Calculated properties

DFT (PBEsol) gives TaYC2 [R-3m] a logarithmic mean energy of the phonons that couple of 30.6 meV and a product of λ and the phonons' mean square energy of 533 meV². DFT (PBEsol) predicts that Sn2Na [P6/mmm] has a logarithmic mean energy of the phonons that couple of 8.3 meV, a London penetration depth without defects of 43 nm, a coherence length without defects of 341 nm, a spread of the superconducting gap over the Fermi surface of 35 % and a product of λ and the phonons' mean square energy of 71 meV². DFT (PBEsol) predicts that InMg2 [P-62m] has a logarithmic mean energy of the phonons that couple of 10.5 meV, a London penetration depth without defects of 37 nm, a coherence length without defects of 3304 nm and a product of λ and the phonons' mean square energy of 104 meV². DFT (PBEsol) gives Ir3ScLu2 [P-3m1] a logarithmic mean energy of the phonons that couple of 10.0 meV and a product of λ and the phonons' mean square energy of 16 meV². DFT (PBEsol) gives HgSn7 [P6/mmm] a logarithmic mean energy of the phonons that couple of 7.1 meV, a London penetration depth without defects of 32 nm, a coherence length without defects of 246 nm, a spread of the superconducting gap over the Fermi surface of 52 % and a product of λ and the phonons' mean square energy of 73 meV². r2SCAN meta-GGA predicts that IrAs2 [Pa-3] has a logarithmic mean energy of the phonons that couple of 12.6 meV, a London penetration depth without defects in r2SCAN of 89 nm, a coherence length without defects in r2SCAN of 6 nm, a spread of the superconducting gap over the Fermi surface in r2SCAN of 12 % and a product of λ and the phonons' mean square energy in r2SCAN of 487 meV². DFT (PBEsol) predicts that Cu2BaGe2 [I4/mmm] has a logarithmic mean energy of the phonons that couple of 9.8 meV, a London penetration depth without defects of 46 nm, a coherence length without defects of 1087 nm and a product of λ and the phonons' mean square energy of 87 meV². DFT (PBEsol) gives Pt2BaRa3 [P3m1] a logarithmic mean energy of the phonons that couple of 5.5 meV and a product of λ and the phonons' mean square energy of 7 meV². DFT (PBEsol) gives Hg2Rh [P4/mmm] a logarithmic mean energy of the phonons that couple of 9.3 meV, a product of λ and the phonons' mean square energy of 21 meV² and a thermodynamic critical field at 0 K of 0 mT. r2SCAN meta-GGA gives L21 AlAu2Sc a logarithmic mean energy of the phonons that couple of 4.6 meV, a London penetration depth without defects in r2SCAN of 49 nm, a coherence length without defects in r2SCAN of 72 nm, a spread of the superconducting gap over the Fermi surface in r2SCAN of 44 % and a product of λ and the phonons' mean square energy in r2SCAN of 124 meV². DFT (PBEsol) gives PtIrCsAs2 [I-4m2] a logarithmic mean energy of the phonons that couple of 9.8 meV, a London penetration depth without defects of 70 nm, a coherence length without defects of 76 nm, a spread of the superconducting gap over the Fermi surface of 106 % and a product of λ and the phonons' mean square energy of 141 meV². DFT (PBEsol) predicts that Be2Pt3Sr [P6/mmm] has a logarithmic mean energy of the phonons that couple of 15.9 meV and a product of λ and the phonons' mean square energy of 218 meV². DFT (PBEsol) predicts that MgTiRh2 [Fm-3m] has a logarithmic mean energy of the phonons that couple of 18.9 meV and a product of λ and the phonons' mean square energy of 35 meV². DFT (PBEsol) predicts that TcRe3 [Pm-3m] has a logarithmic mean energy of the phonons that couple of 16.1 meV, a London penetration depth without defects of 29 nm, a coherence length without defects of 48 nm, a spread of the superconducting gap over the Fermi surface of 55 % and a product of λ and the phonons' mean square energy of 284 meV². DFT (PBEsol) gives antiperovskite InLa3N a logarithmic mean energy of the phonons that couple of 13.0 meV, a London penetration depth without defects of 65 nm, a coherence length without defects of 4447 nm and a product of λ and the phonons' mean square energy of 129 meV². DFT (PBEsol) gives IrLi2N [Immm] a logarithmic mean energy of the phonons that couple of 15.2 meV and a product of λ and the phonons' mean square energy of 495 meV².